First-principles data

Experiment gives LaNb3O9 (perovskite) a band gap of 3.22 eV. HSE06 predicts that monoclinic LaNb₃O₉ (space group P2₁/m) has a theoretical bandgap energy of 4.98 eV.

r2SCANh gives monoclinic RbAgHfTe₃ (space group P2₁/m) an E_f of -0.97 eV/atom.

r2SCAN predicts that a (100)-oriented surface of tetragonal Ta₄NiAl (space group P4/mcc) (spin polarization neglected) has a γ_surf of 2.87 J/m2.

In experiments on LaCoAl4 (Pmma), the density is 4.61 g/cm³ (orthorhombic). r2SCAN gives LaCoAl4 (space group Pmma) a density ρ of 4.68 g/cm^3, a formation energy with respect to competing phases of -3 meV per atom, a cohesive energy per atom of 4.34 eV/atom and a density of states at the Fermi energy of 0.20 per eV per atom.